Ge1 Li6 O1 (space group R-3m) by r²SCAN → density 1.94 g/cm^3, signed distance to the hull of all other phases (positive above) 41 meV/atom, cohesive energy Ec 2.94 eV per atom
As1 Ga1 Gd2 S2 (space group P-3m1) by PBE → density 5.76 g/cm^3, signed distance to the hull of all other phases (positive above) 125 meV/atom, cohesive energy Ec 4.60 eV per atom